Computed values

Compound	Case	Method	Remark	log10 of the Cu(111)/HfO₂ uptake rate ratio at 150 °C
clean Cu(111) vs. amorphous HfO₂ with 6.7 OH/nm²	initial uptake of (cyclopentadienyl)tris(dimethylamido)hafnium after the inhibitor trimethoxy(propyl)silane (100 Pa; a full layer wherever it stays), 10 Pa precursor partial pressure	transition-state theory on r²SCAN+rVV10 (no better than guessing on published processes)	this method missed its lab check on sticking probabilities; first steps on ideal surfaces, not a film's selectivity; one patch of a glass that a learned potential made; this approach missed its lab check on selectivity	38.7